First-principles data

crystal & space group & method & result & expt. \\
\hline
I2O6Zn & P21, No. 4 & r2SCAN+D4 & crystal density 5.30 g/cm³ & I2O6Zn (phase not stated): density = 4.98 g/cm³ (288 to 298 K) \\
NdTe5Tl4 & R-3m, No. 166 & DFT-r2SCAN & crystal density 7.62 g/cm³; decomposition energy ΔE_d (compound minus competing phases) 56 meV atom⁻¹; total density of states (TDOS) at E_F 0.37 per eV per atom & - \\
O2Rb2 & P63/mmc, No. 194 & DFT-r2SCAN & crystal density 4.08 g/cm³; decomposition energy ΔE_d (compound minus competing phases) 67 meV atom⁻¹; energy of cohesion 2.85 eV per atom & O2Rb2 (Immm): density = 3.8 g/cm³ \\
H2LiO4P & Pc, No. 7 & r2SCAN+D4 & crystal density 2.30 g/cm³; decomposition energy ΔE_d (compound minus competing phases) 31 meV atom⁻¹ & H2LiO4P (Pna21): density = 2.03 g/cm³ \\
LaCoGeH & P4/nmm & DFT-r2SCAN & crystal density 6.95 g/cm³; energy of cohesion 4.35 eV per atom & - \\
Ba9Sr40Zn26 & P2/m, No. 10 & DFT-r2SCAN & crystal density 3.42 g/cm³; decomposition energy ΔE_d (compound minus competing phases) 11 meV atom⁻¹; energy of cohesion 1.84 eV per atom; total density of states (TDOS) at E_F 0.86 per eV per atom & - \\
beta-AlF6Na3 & Fm-3m, No. 225 & DFT-PBE & crystal density 2.70 g/cm³; decomposition energy ΔE_d (compound minus competing phases) 61 meV atom⁻¹; energy of cohesion 4.42 eV per atom & density = 2.77 g/cm³ (cubic, high-temperature phase, stable above 565 C) \\
DyMg3 & Pm-3m, No. 221 & DFT-PBE & crystal density 3.85 g/cm³; decomposition energy ΔE_d (compound minus competing phases) 23 meV atom⁻¹; total density of states (TDOS) at E_F 0.94 per eV per atom & - \\
MnNiP & P4/nmm, No. 129 & r2SCAN+rVV10 & crystal density 6.64 g/cm³; decomposition energy ΔE_d (compound minus competing phases) 17 meV atom⁻¹; energy of cohesion 4.61 eV per atom; total density of states (TDOS) at E_F 0.44 per eV per atom & - \\
BaCrS2 & P4/nmm, No. 129 & DFT-PBE & crystal density 4.38 g/cm³; decomposition energy ΔE_d (compound minus competing phases) 62 meV atom⁻¹; energy of cohesion 4.34 eV per atom & - \\
Cs2S3Se2Sn2 & C2/c, No. 15 & r2SCAN+rVV10 & crystal density 4.48 g/cm³; decomposition energy ΔE_d (compound minus competing phases) 11 meV atom⁻¹; energy of cohesion 3.49 eV per atom & - \\
Ac2MgS4 & Ama2, No. 40 & DFT-r2SCAN & crystal density 5.35 g/cm³; decomposition energy ΔE_d (compound minus competing phases) 115 meV atom⁻¹; energy of cohesion 5.12 eV per atom & - \\
AsSeU2 & C2/c, No. 15 & r2SCAN+rVV10 & crystal density 10.48 g/cm³; decomposition energy ΔE_d (compound minus competing phases) 0 meV atom⁻¹; energy of cohesion 5.74 eV per atom; total density of states (TDOS) at E_F 0.67 per eV per atom & - \\
aurostibite (AuSb2) & - & DFT-r2SCAN & crystal density 9.58 g/cm³; energy of cohesion 2.90 eV per atom; total density of states (TDOS) at E_F 0.423 per eV per atom & density = 9.98 g/cm³ (cubic) \\
RbInO & C2/m & vdW-DF3-opt2 & crystal density 4.87 g/cm³; decomposition energy ΔE_d (compound minus competing phases) -7 meV atom⁻¹ & - \\
Fe3La4O12 & R-3, No. 148 & DFT-r2SCAN & crystal density 6.79 g/cm³; decomposition energy ΔE_d (compound minus competing phases) -11 meV atom⁻¹; energy of cohesion 6.07 eV per atom; total density of states (TDOS) at E_F 0.18 per eV per atom & - \\